DFT results

1. beta-LiAl (Fd-3m), -1% uniaxial strain along [110]: PET-OMat-S (machine-learned potential) cell volume per atom 15.8 A^3/atom
2. SnSi3 (P-4m2), on the lattice of GeSi3: DFT-LDA (remark: doubtful) density of electronic states g(E) within roughly 0.2 eV on either side of the Fermi level 0.021 states/eV per atom
3. 2H-Si0.5Ge0.5, +1.2% isotropic strain within the (0001) plane: GGA-PBEsol VRH shear modulus G 55.96 GPa, E_Hill 134.3 GPa, second-order elastic constant C11 156.4 GPa, second-order elastic constant C12 38.10 GPa, second-order elastic constant C13 24.49 GPa
4. alpha-H2Mg: GW (G0W0@PBE) calculated direct band gap 6.650 eV
5. rhombohedral BIn3N4 (R-3m, No. 166): GFN1-xTB (tight binding) cell volume per atom 12.3 A^3/atom
6. anti-CdCl2-type Cs2O, under an applied pressure of 1.5 GPa: GGA-PBEsol (remark: doubtful) CTE ∥ c at 300 K -7.435 ×10⁻⁶ K⁻¹
7. trigonal C3Hf2Zr (P-3m1, No. 164): GGA-PBEsol cell volume per atom 12.4 A^3/atom
8. ZrO2 (P42/nmc), +2% biaxial strain in the (001) plane: GGA-PBEsol a-axis length 3.659 angstrom, unit cell dimension c 5.137 angstrom, calculated density 5.952 g/cc, mean distance to the closest neighbouring atom 2.095 angstrom, shortest bond length from O to its first coordination sphere 2.095 angstrom, maximum distance from O to its first-shell neighbors 2.095 angstrom [observed: unstrained ZrO2 (tetragonal, P42/nmc): a = 5.11 Å (face-centred fluorite-type cell), density = 6.1 g/cm³]